- ScHf6N8 (Fm-3m): DFT-r2SCAN (remark: doubtful) density of states within about 0.4 eV of the Fermi energy 0.164 states/eV per atom
- tetragonal Au3Ga4La2Zn (P-4m2): SOGGA density of states within about 0.4 eV of the Fermi energy 0.468 states/eV per atom
- NbIr (P4/mmm), Mo substituting for Ir, 1 in 16: DFT-PBEsol density of states within about 0.4 eV of the Fermi energy 0.838 states/eV per atom
- rhombohedral PdW15 (R-3m), short dopant–dopant distance: HISS density of states within about 0.4 eV of the Fermi energy 0.337 states/eV per atom
- cubic RuV15 (Pm-3m), neutral vanadium vacancy (Vac_V) (site 4 of 4), 32 atoms per supercell: DFT-r2SCAN density of states within about 0.4 eV of the Fermi energy 1.331 states/eV per atom
- tetragonal Hf4N5 (I4/m): GAM density of states within about 0.4 eV of the Fermi energy 0.189 states/eV per atom
- monoclinic ordered PtS0.5Se0.75Te0.75 (Pm), neutral platinum vacancy (V_Pt) (site 2 of 4), 24 atoms per supercell: DFT-PBEsol density of states within about 0.4 eV of the Fermi energy 0.355 states/eV per atom
- orthorhombic Ca2Ga4SiZn3 (C222), gallium-site tin (Sn_Ga) (site 3 of 3), substitution level 1/12: DFT-HSE06 density of states within about 0.4 eV of the Fermi energy 0.216 states/eV per atom
- tetragonal GaGeMn (P4/nmm), germanium-site antimony (Sb_Ge), substitution level 1/8: DFT-PBEsol density of states within about 0.4 eV of the Fermi energy 0.606 states/eV per atom, degree of spin polarisation around EF -42.31 %, max. atomic spin moment ms 1.804 μB
- monoclinic CaLaN4 (C2), neutral antisite lanthanum on the calcium sublattice (La_Ca), 24 atoms per supercell: DFT-HSE06 density of states within about 0.4 eV of the Fermi energy 0.370 states/eV per atom
- orthorhombic SnZr2 (Pnma): DFT-PBEsol density of states within about 0.4 eV of the Fermi energy 0.867 states/eV per atom, G_VRH 53.32 GPa, polycrystalline Young's modulus (Hill) 138.6 GPa, Hill-averaged Poisson ratio 0.300, polycrystalline longitudinal sound velocity 4.918 km s⁻¹, transverse acoustic velocity vT in polycrystalline form 2.630 km s⁻¹
- rhombohedral Mo2TaTi2 (R-3m), neutral antisite molybdenum on the tantalum sublattice (Mo_Ta), 35 atoms per supercell: DFT-r2SCAN density of states within about 0.4 eV of the Fermi energy 1.044 states/eV per atom
- Ba2V2O5 (P4/mmm), Ti substituting for V, 1 in 8: r2SCAN+D3(BJ) density of states within about 0.4 eV of the Fermi energy 0.308 states/eV per atom, degree of spin polarisation around EF 82.99 %, max. atomic spin moment ms 1.805 μB
- tetragonal Hf2LaPd9 (P4/mmm), palladium-site gold (Au_Pd) (site 1 of 4), substitution level 1/18: DFT-PBEsol density of states within about 0.4 eV of the Fermi energy 0.097 states/eV per atom
- inverse Heusler Fe2GaNi, neutral antisite gallium on the iron sublattice (Ga_Fe) (next to 4 Fe and 4 Ni), 32 atoms per supercell: DFT-PBEsol density of states within about 0.4 eV of the Fermi energy 0.667 states/eV per atom, degree of spin polarisation around EF -23.18 %, net spin magnetic moment per cell 34.85 μB, max. atomic spin moment ms 2.649 μB
- tetragonal Hf3N7Ti4 (I4mm), nitrogen-site carbon (C_N) (site 1 of 7), 14.3% C doping: OFR2 density of states within about 0.4 eV of the Fermi energy 0.346 states/eV per atom
- trigonal CrMo7N8 (P3m1): DFT-r2SCAN density of states within about 0.4 eV of the Fermi energy 0.389 states/eV per atom
- cubic H16Mg7Ti (Fm-3m), neutral magnesium vacancy (V_Mg) (site 1 of 2), 24 atoms per supercell: LAK density of states within about 0.4 eV of the Fermi energy 0.163 states/eV per atom, net spin magnetic moment per cell 0.578 μB, max. atomic spin moment ms 0.382 μB
- orthorhombic AgCu3P4Sr2 (C222), copper-site manganese (Mn_Cu) (5-fold site), substitution level 1/9: BEEF-vdW density of states within about 0.4 eV of the Fermi energy 0.349 states/eV per atom
- TaVW4 (P4/mmm): HISS density of states within about 0.4 eV of the Fermi energy 0.445 states/eV per atom
- trigonal BiGe2InTe5 (P3m1), indium-site zinc (Zn_In), substitution level 1/4: DFT (LDA) density of states within about 0.4 eV of the Fermi energy 0.243 states/eV per atom
- monoclinic Hf3S8V (P2/m): HSE06+D3(BJ) density of states within about 0.4 eV of the Fermi energy 0.027 states/eV per atom, degree of spin polarisation around EF 62.70 %, max. atomic spin moment ms 1.070 μB
- monoclinic ordered Sn0.5Si3.5C (Cm), neutral carbon vacancy (V_C) (next to 2 Si), 30 atoms per supercell: HSEsol density of states within about 0.4 eV of the Fermi energy 0.171 states/eV per atom
- YCu7O12 (Im-3), neutral O vacancy, 40-atom cell: SOGGA11 density of states within about 0.4 eV of the Fermi energy 0.463 states/eV per atom
- monoclinic ordered Sc1.5In0.5HfN3 (Pm), neutral hafnium vacancy (V_Hf) (site 2 of 2), 24 atoms per supercell: HISS density of states within about 0.4 eV of the Fermi energy 0.000 states/eV per atom
- tetragonal CaGePRh2 (I4mm), neutral calcium vacancy (V_Ca), 25 atoms per supercell: DFT-r2SCAN density of states within about 0.4 eV of the Fermi energy 0.424 states/eV per atom
- Ba3MgAg2 (P4/mmm): DFT-PBEsol density of states within about 0.4 eV of the Fermi energy 0.883 states/eV per atom
- NbCo4Au (F-43m), neutral Nb-on-Au antisite, 24-atom cell: DFT-r2SCAN density of states within about 0.4 eV of the Fermi energy 0.916 states/eV per atom, degree of spin polarisation around EF -33.67 %, net spin magnetic moment per cell 26.63 μB, max. atomic spin moment ms 1.834 μB
- tetragonal In6Pd4Sr (I-42m): DFT-PBEsol density of states within about 0.4 eV of the Fermi energy 0.444 states/eV per atom
- α-Ta2C (P-3m1), Cd substituting for Ta, 1 in 18: DFT-PBEsol density of states within about 0.4 eV of the Fermi energy 0.322 states/eV per atom
- Ti4Mo3 (C2/m): r2SCAN+SOC density of states within about 0.4 eV of the Fermi energy 1.393 states/eV per atom
- MnFe3Si4 (R3), Ge substituting for Si (next to 6 Fe, 1 Mn and 6 Si), 1 in 16: DFT-r2SCAN density of states within about 0.4 eV of the Fermi energy 0.514 states/eV per atom, degree of spin polarisation around EF -53.90 %, net spin magnetic moment per cell 21.02 μB, max. atomic spin moment ms 2.413 μB